Calculated properties

CsSrCl3 [P4/mbm], (100) surface, 3.9 Å film by HSE12s (remark: doubtful: it includes the strain energy of another functional's geometry) → γ_surf 0.25 J/m2
Pb6SnPTe6 [#1], two solute atoms near each other by HSE (remark: doubtful: it includes the strain energy of another functional's geometry) → energy of the pair relative to the two isolated defects -0.403 eV
ScZnGaAl [Pmmm], neutral Al-on-Ga antisite, 32-atom cell, from the pure elements by r²SCAN → formation enthalpy 0.13 eV
K2PbSSe [#11], (010) surface, slab thickness = 10.8 Å by r2SCAN+rVV10 → calculated band-gap energy 1.77 eV
Mg2Ga [R32] by SCAN+rVV10 → density of states within about 0.2 eV of the Fermi energy 0.332 states/eV per atom
CoO8Cl2 [#148] by HSE → calculated band-gap energy 4.91 eV
PbGe3O8 [P2] by MACE-MPA-0 (machine-learned potential) → bulk modulus 183 GPa
GaBP2 [P3m1], Si substituting for B (site 2 of 2), 1 in 8 by GGA-PBEsol → substitutional energy 0.20 eV
intermetallic EuCu2Al [#12] by GGA-PBEsol → density of states within about 0.4 eV of the Fermi energy 1.838 states/eV per atom, spin polarisation of the electronic states near the Fermi level 74.61 %, maximum atom-resolved spin moment 6.703 μ_B
ordered Hg0.2Zn0.8Te [#44] by r2SCAN+rVV10 → effective mass of electrons 0.09 m_e
In2AlBSb4 [Pmm2], Be substituting for B, 1 in 4 by HSE (remark: doubtful) → substitutional energy -1.41 eV
potassium lithium tantalum oxide (KLiTa2O6) [#146] by SevenNet-l3i5+D3(BJ) (machine-learned potential) → highest phonon frequency at q = 0 for the cell used in the calculation 926.0 cm⁻¹
ordered CdTe0.5Se0.5 [#115] by GGA-PBEsol → effective mass of electrons 0.05 m_e
intermetallic NbNi2Al5 [#139], (100) surface, slab thickness = 7.9 Å by GGA-PBEsol → electron work function 4.45 eV
manganese iron carbide (MnFe2C) [#14] by MACE-MPA-0 (machine-learned potential) → isotropic shear modulus μ (Hill approximation) 110.4 GPa, VRH-averaged elastic modulus E 263.9 GPa, highest phonon frequency at q = 0 for the cell used in the calculation 557.2 cm⁻¹, enthalpy of mixing ΔH_mix from the Pnma end members Mn3C and Fe3C -0.835 meV atom⁻¹, Poisson's ratio (Hill) 0.195, polycrystalline longitudinal elastic wave velocity v_l 5.950 km/s
intermetallic RuCo2Al [#225], (110) surface, slab thickness = 6.1 Å by HSE (remark: doubtful: it includes the strain energy of another functional's geometry) → γ_surf 2.33 J/m2
intermetallic La4PdAg3 [#123], Ag-site Pt (PtAg) (14-fold site), 1-in-12 replacement by GGA-PBEsol → substitutional energy -1.69 eV
LiMgBN2 [#119], (100) surface, slab thickness = 15.1 Å by HSEsol → conduction band minimum below the vacuum level 1.93 eV
hexagonal delafossite ScCuO2 by GW (G₀W₀@HSE06) → calculated largest eigenvalue gap in the neighborhood of the Fermi level 3.941 eV, calculated HOMO-LUMO gap 3.941 eV [experimental value: ScCuO2 (phase not stated): band gap = 3.5 eV]
SrHF [P4/nmm], O substituting for F, 1 in 8 by r²SCAN → net spin magnetisation per cell 0.970 μ_B, maximum atom-resolved spin moment 0.157 μ_B
Cd3ZnS3Te [#156], Zn-site Au (AuZn), 1-in-4 replacement by HSEsol (remark: doubtful) → calculated largest eigenvalue gap in the neighborhood of the Fermi level 1.071 eV, net spin magnetisation per cell 0.000 μ_B, maximum atom-resolved spin moment 0.000 μ_B
yttrium zirconium nitride (YZrN2) [#123], Y-site Ti (TiY), 1-in-8 replacement by r²SCAN → density of states within about 0.4 eV of the Fermi energy 0.257 states/eV per atom
yttrium gallium antimonide (YGa2Sb) [#123], neutral H interstitial defect (H_{i}), supercell size: 32 atoms, reference: pure elements by r2SCAN+D3(BJ)+SOC (remark: doubtful: it includes the strain energy of another functional's geometry) → formation enthalpy 1.11 eV
intermetallic Ti2CuAlPt [#38] by PET-OMat-S (machine-learned potential) → Debye temperature (elastic) 275.1 K